Computed values

According to PBE0-D3(BJ)//ωB97X-D3(BJ), the gas-phase dissociative ionization e⁻ + GaMe3(C2H4) → GaMe2(C2H4)⁺ + CH3 + 2 e⁻ (remark: not checked against measurements) has a thermochemical onset at 0 K of 8.50 eV. At the ωB97M-V//ωB97X-D3(BJ) level, the gas-phase dissociative ionization e⁻ + WF5(SMe) → WF5 + SMe⁺ + 2 e⁻ (remark: not checked against measurements) shows a thermochemical onset at 0 K of 11.32 eV. At the ωB97M-V//ωB97X-D3(BJ) level, the gas-phase dissociative ionization e⁻ + RhOI → RhI + O⁺ + 2 e⁻ (remark: not checked against measurements) shows a thermochemical onset at 0 K of 17.21 eV. According to PBE0-D3(BJ)//ωB97X-D3(BJ), the gas-phase dissociative electron attachment e⁻ + Y(SMe)3 → Y(SMe)2 + SMe⁻ (remark: not checked against measurements) has a thermochemical onset at 0 K of 2.11 eV. According to B2GP-PLYP-D3(BJ)//ωB97X-D3(BJ), the gas-phase ion-pair dissociation e⁻ + HfH₃Cl → HfH₂Cl⁺ + H⁻ + e⁻ (remark: not checked against measurements) has a thermochemical onset at 0 K of 10.17 eV. According to B2GP-PLYP-D3(BJ)//ωB97X-D3(BJ), the gas-phase dissociative ionization e⁻ + i-C3F7OCH3 → (CF3)2CFOCH2⁺ + H + 2 e⁻ (parent molecule: heptafluoroisopropyl methyl ether) (remark: this method's mean absolute error is over its lab check's limit) has a thermochemical onset at 0 K of 12.11 eV. At the ωB97M-V//ωB97X-D3(BJ) level, the gas-phase electron-impact dissociative ionization SOI₂ + e⁻ → I⁺ + SOI + 2e⁻ (remark: not checked against measurements) shows a thermochemical onset at 0 K of 11.22 eV. At the r²SCAN-D4//ωB97X-D3(BJ) level, the gas-phase electron-impact dissociative ionization IrF₂ + e⁻ → F⁺ + IrF + 2e⁻ (remark: not checked against measurements) shows a thermochemical onset at 0 K of 22.29 eV. At the r²SCAN-D4//ωB97X-D3(BJ) level, the gas-phase dissociative electron attachment e⁻ + InMe(iBu) → In(iBu)⁻ + CH3 (remark: not checked against measurements) shows a thermochemical onset at 0 K of 0.72 eV. According to ωB97M-V//ωB97X-D3(BJ), dissociative electron capture by Rh(NH₂)(OAc)₂ in the gas phase giving Rh(OAc)₂ + NH₂⁻ (remark: not checked against measurements) has a thermochemical onset at 0 K of 1.06 eV. According to r²SCAN-D4//ωB97X-D3(BJ), the gas-phase dissociative electron attachment e⁻ + WCp2 → WCp + Cp⁻ (remark: not checked against measurements; a ground state's spin is unsure; a structure keeps a stray imaginary mode) has a thermochemical onset at 0 K of 4.01 eV. At the r²SCAN-D4//ωB97X-D3(BJ) level, the gas-phase ion-pair formation e⁻ + MnO2F → MnOF⁺ + O⁻ + e⁻ (remark: not checked against measurements; a ground state's spin is unsure) shows a thermochemical onset at 0 K of 13.14 eV. At the r²SCAN-D4//ωB97X-D3(BJ) level, the gas-phase ion-pair formation e⁻ + SnH2(NH3) → SnH(NH3)⁺ + H⁻ + e⁻ (remark: not checked against measurements) shows a thermochemical onset at 0 K of 8.24 eV. At the CCSD(T)//ωB97X-D3(BJ) level, the gas-phase ion-pair formation e⁻ + ZnCl(NH2) → ZnCl⁺ + NH2⁻ + e⁻ (remark: not checked against measurements) shows a thermochemical onset at 0 K of 11.78 eV. According to r²SCAN-D4//ωB97X-D3(BJ), dissociative electron capture by SiH₃(NH₂) in the gas phase giving SiH₃ + NH₂⁻ (remark: not checked against measurements) has a thermochemical onset at 0 K of 3.52 eV. At the ωB97M-V//ωB97X-D3(BJ) level, the gas-phase electron-impact dissociative ionization e + AsOBr₃ → AsBr₃⁺ + O + 2e (remark: not checked against measurements) shows a thermochemical onset at 0 K of 12.67 eV. According to PBE0-D3(BJ)//ωB97X-D3(BJ), the gas-phase dissociative electron attachment e⁻ + WEtF5 → WEtF4 + F⁻ (remark: not checked against measurements) has a thermochemical onset at 0 K of 0.97 eV. At the PBE0-D3(BJ)//ωB97X-D3(BJ) level, the gas-phase dissociative electron attachment e⁻ + GaCl3(SMe2) → GaCl2(SMe2)⁻ + Cl (remark: not checked against measurements) shows a thermochemical onset at 0 K of 1.95 eV. At the CCSD(T)//ωB97X-D3(BJ) level, the gas-phase dissociative electron attachment e⁻ + AlH2Me → AlH2⁻ + CH3 (remark: not checked against measurements) shows a thermochemical onset at 0 K of 2.38 eV. According to PBE0-D3(BJ)//ωB97X-D3(BJ), the O⁻ + In channel in DEA to gaseous InO (remark: not checked against measurements) has a thermochemical onset at 0 K of 1.93 eV. At the CCSD(T)//ωB97X-D3(BJ) level, the gas-phase dissociative ionization e⁻ + ZrMeCl2 → ZrMeCl + Cl⁺ + 2 e⁻ (remark: not checked against measurements; a ground state's spin is unsure) shows a thermochemical onset at 0 K of 18.33 eV. At the PBE0-D3(BJ)//ωB97X-D3(BJ) level, the gas-phase ion-pair formation e⁻ + SiMe(NMe2)3 → SiMe(NMe2)2⁺ + NMe2⁻ + e⁻ (remark: not checked against measurements) shows a thermochemical onset at 0 K of 8.75 eV. According to r²SCAN-D4//ωB97X-D3(BJ), the gas-phase dissociative electron attachment e⁻ + SnMe3Et → SnMe3 + C2H5⁻ (remark: not checked against measurements) has a thermochemical onset at 0 K of 2.92 eV. At the CCSD(T)//ωB97X-D3(BJ) level, the gas-phase dissociative electron attachment e⁻ + EtCOOH → CH3CH2CO⁻ + OH (parent molecule: propionic acid) (remark: not checked against measurements) shows a thermochemical onset at 0 K of 4.21 eV.